{"compound": "EuThSi₂O₇", "space_group": "C2, no. 5", "method": "r²SCAN+U", "mean spins with what they induce (Eu) [μB]": 6.99}
{"compound": "Mo₂CrPd₈", "space_group": "C2/m, no. 12", "method": "r2SCAN", "quadrupole coupling size (Cr) [MHz]": 3.77, "highest NQR line (Cr) [MHz]": 2.16}